DFT results

B2 AlPt in Pm-3m
functional: r²SCAN
DOS within ~0.2 eV of EF: 0.306 states/eV per atom
Drude plasma energy ħω_p averaged over directions: 8.248 eV
product of resistivity and electron mean free path, averaged over directions: 8.062 10⁻¹⁶ Ω m²

MoW2 in No. 71
functional: BLYP
DOS within ~0.2 eV of EF: 0.801 states/eV per atom
Fermi-surface average of vF: 6.585 10⁵ m/s